| Formula | Symmetry | Case | Method | Remark | Specific surface energy [J m-2] |
|---|---|---|---|---|---|
| Mn2SiO4 | Pnma | (100) surface | r2SCAN+U | - | 0.8 |
| L12 Pt₃Sn(2 2 1) surface | Pm3̄m, cubic | - | r2SCAN | - | 1.5 |
| FeGeSi30 | P1 | (101) surface, no spin | r2SCAN | may be polar | 1.5 |
| Ni₂Te₃O₈(0 0 1) surface | C2/c, monoclinic | - | r2SCAN+U | - | 0.5 |
| Na₆GaAs₃(1 0 1̄) surface | P2₁/c, monoclinic | - | r2SCAN+rVV10 | - | 0.5 |
| InF₃(022̄1) surface | R3̄c, rhombohedral | - | r2SCAN | - | 0.8 |
| Zr₅CuBi₃(112̄0) surface | P6₃/mcm, hexagonal | - | r2SCAN+rVV10 | - | 1.5 |
| Heusler Co₂FeSi(2 1 0) surface | - | - | r2SCAN | - | 2.7 |
| Tl₂SeO₄(1 0 0) surface | Pnma, orthorhombic | - | r2SCAN+rVV10 | perhaps lowered by a distortion | 0.3 |
| WCr₂(1 1 0) surface | Fd3̄m, cubic | NM calculation | r2SCAN | - | 3.5 |
| GeSi7 | P-43m | (211) surface | r2SCAN | - | 1.5 |
| LiBaBS₃(1 0 0) surface | P2₁/c, monoclinic | - | r2SCAN | - | 0.4 |